Task: estimate the DFT (PBE) result for Ge2SnSiO8 (space group P1, No. 1).
Answer: direction-averaged hole mass m_h (harmonic mean) 3.770 m_0, G_VRH 20.35 GPa, isotropic Young's modulus in the Voigt–Reuss–Hill (VRH) scheme 42.85 GPa, maximum phonon frequency at Γ (simulation cell) 1009 1/cm and mixing energy relative to GeSiO4 and GeSnO4 in the P21 structure 4.677 meV atom⁻¹